{"compound": "monoclinic HfO2", "space_group": "P21/c", "system": "N on O's site, charge +2, spin 1/2, on the O site with 3 Hf at a mean 2.08 Å, about C1 symmetry, nucleus: Hf with 6 O at 2.03 to 2.28 Å and 1 N at 2.14 Å, 2.14 Å from the atom with the most spin", "method": "DFT-HSE06", "remark": "the isotropic part lacks core polarization", "Hf-177 isotropic HFCC [MHz]": -10.0, "¹⁷⁷Hf anisotropic hyperfine parameter b (A∥ = a + 2b) [MHz]": 0.90}